Calculated properties

Q: What does transition-state theory with Eckart tunneling on PW6B95-D3(BJ)//ωB97X-D3(BJ) give for the abstraction reaction Zn(C$_{2}$H$_{5}$)$_{2}$ + H → Zn(CH$_{3}$CH)(C$_{2}$H$_{5}$) + H$_{2}$ in the gas phase?
A: The log₁₀[k$_{∞}$(100 °C)/(cm³ molec⁻¹ s⁻¹)] is -12.3, the log₁₀[k$_{∞}$(200 °C)/(cm³ molec⁻¹ s⁻¹)] is -11.9, the log₁₀[k$_{∞}$(300 °C)/(cm³ molec⁻¹ s⁻¹)] is -11.6 and the log₁₀[k$_{∞}$(400 °C)/(cm³ molec⁻¹ s⁻¹)] is -11.4.

Task: estimate the transition-state theory with Eckart tunneling on r²SCAN-D4//ωB97X-D3(BJ) result for the gas-phase oxidative addition W(CO)5 + H2O → WH(OH)(CO)5 (remark: the same calculation in ωB97M-V missed its lab check on rates; may be far slower at low pressure).
Answer: log₁₀[k$_{∞}$(100 °C)/(cm³ molec⁻¹ s⁻¹)] -23.0, log₁₀[k$_{∞}$(200 °C)/(cm³ molec⁻¹ s⁻¹)] -20.8, log₁₀[k$_{∞}$(300 °C)/(cm³ molec⁻¹ s⁻¹)] -19.4 and log₁₀[k$_{∞}$(400 °C)/(cm³ molec⁻¹ s⁻¹)] -18.3